Simulation summary

Task: estimate the PET-OMat-S (machine-learned potential) result for S substituting for Ge in wurtzite SiGe in P63mc (1 in 18).
Answer: energy of substitution 1.12 eV